DFT results

| Formula | System | Theory | Remark | s-orbital spin population in the atom's PAW sphere [electrons] | p-projected spin density integrated over the atomic PAW sphere [electrons] | d spin density integrated over the atom's PAW sphere [electrons] |
|---|---|---|---|---|---|---|
| amorphous InGaZnO4 (cooled at 270 K/ps) | In atom (neighbours O at 2.09, 2.11, 2.13, 2.15 and 2.25 Å; nearest metal Ga at 2.97 Å; 2.03 Å from the defect) at an O vacancy (charge +1; the missing O was bonded to 2 In and 1 Ga; nearest metals Ga at 1.8 Å, In at 2.0 Å, In at 2.5 Å, Ga at 3.5 Å and In at 3.5 Å) | LAK on r²SCAN geometries | a learned potential made the glass; this form is never the stable one in HSE06 | 0.011 | 0.017 | 0.007 |